SG4 run on YZnIn₂ (P4/mmm, #123) finished: density of states within about 0.4 eV of the Fermi energy = 0.377 states/eV per atom
r²SCAN run on SrCa₂Cu₂ (P4/mbm, #127), Hf_Sr, 1-in-6 replacement finished: density of states within about 0.4 eV of the Fermi energy = 0.682 states/eV per atom
HSE06 run on HfFeAl₅ (P4/mmm, #123), Mo_Fe, 1-in-4 replacement finished: density of states within about 0.4 eV of the Fermi energy = 0.336 states/eV per atom
vdW-DF3-opt1 run on Ir₄Cu (I4/m, #87), Ag_Cu, 1-in-8 replacement finished: density of states within about 0.4 eV of the Fermi energy = 0.958 states/eV per atom
r2SCAN+SOC run on Si₆CGe₅ (Pm, #6) finished: density of states within about 0.4 eV of the Fermi energy = 0.061 states/eV per atom
PBEsol run on MgTaRh2 (I4/mmm), neutral Rh vacancy, 32-atom cell finished: density of states within about 0.4 eV of the Fermi energy = 0.436 states/eV per atom
PBEsol run on PdNi3GeSi3 (Pm), neutral Ge vacancy, 32-atom cell finished: density of states within about 0.4 eV of the Fermi energy = 0.305 states/eV per atom
LDA run on trititanium aluminide (I4/mmm, #139), Pb_Al, 1-in-9 replacement finished: density of states within about 0.4 eV of the Fermi energy = 1.129 states/eV per atom
PBEsol+SOC run on Yb₂MnSe₄ (I4₁/amd, #141), Cr_Mn, 1-in-4 replacement (remark: doubtful; 4f moments left out) finished: density of states within about 0.4 eV of the Fermi energy = 0.177 states/eV per atom, total magnetic moment per cell = 18.99 Bohr magnetons, largest single-site spin moment (m_max) = 4.170 Bohr magnetons, largest absolute orbital contribution to an atom's magnetic moment = 0.013 Bohr magnetons
HSE06 run on ordered In₀.₅Al₀.₅Se (I4/mcm, #140), Te_Se, 1-in-16 replacement finished: density of states within about 0.4 eV of the Fermi energy = 0.096 states/eV per atom
LDA run on ordered SrAl₀.₅In₀.₅ (Cm, #8) finished: density of states within about 0.4 eV of the Fermi energy = 0.712 states/eV per atom
r²SCAN run on CrRuIr6 (P4/mmm), Ag substituting for Ir (site 1 of 2), 1 in 24 finished: density of states within about 0.4 eV of the Fermi energy = 0.887 states/eV per atom, spin polarisation near the Fermi level = 7.03 %, total magnetic moment per cell = 9.257 Bohr magnetons, largest single-site spin moment (m_max) = 2.719 Bohr magnetons
PBEsol run on Sc₄AgZn₂In (R3̄m, #166), Ga_Zn, 1-in-8 replacement finished: density of states within about 0.4 eV of the Fermi energy = 0.860 states/eV per atom
LDA run on Ti₃Pt₂Ga (P4/mmm, #123), Hg_Ga, 1-in-4 replacement finished: density of states within about 0.4 eV of the Fermi energy = 0.998 states/eV per atom
PBEsol run on SnPb3O8 (Pm) finished: density of states within about 0.4 eV of the Fermi energy = 0.493 states/eV per atom, ΔH_mix relative to PbO₂ (Pnma) and SnO₂ (Pnma) = 9.301 meV atom⁻¹
BLYP run on SrPd2Au4 (I4/mmm), neutral Pd vacancy, 28-atom cell finished: density of states within about 0.4 eV of the Fermi energy = 0.312 states/eV per atom